Within r2SCAN, Sc(Ga)-Li(Ga) in gallium nitride (charge -2, atom: N with 2 Ga at 1.87 Å, 1 Sc at 1.98 Å and 1 Li at 2.04 Å, 2.0 Å from the defect) is found to have a ground-state partial charge on nitrogen from Bader analysis of -1.69 e and a shift in the QTAIM atomic charge of N from its value in the defect-free crystal of -0.08 e.

Within r2SCAN, Y on Al's site next to Zr on Al's site in wurtzite AlN in P63mc (charge +1, atom: N with 2 Al at 1.87 to 1.88 Å, 1 Zr at 2.03 Å and 1 Y at 2.19 Å, 2.0 Å from the defect) is found to have a ground-state partial charge on nitrogen from Bader analysis of -2.06 e and a shift in the QTAIM atomic charge of N from its value in the defect-free crystal of 0.34 e.